a-SiO2 (4.1 OH/nm²), reaction C4H11O2Si* + H2O → C4H12O3Si + H* at a full inhibitor layer of butyltrihydroxysilane (bound by Si(nBu)(OH)3 + H* → SiC4H11O2* + H2O; 2.8 per nm²), at a gas pressure of 10 Pa, in a 1.45 nm² simulation cell by transition-state theory on r2SCAN+rVV10 (remark: this method missed its lab check on layers' densities and losses; one patch of a glass that a learned potential made; the slab has a lower form) → log10(k_des/s⁻¹) of the gaseous product at 250 °C 8.5, base-10 logarithm of the reactive sticking coefficient, 250 °C -13.5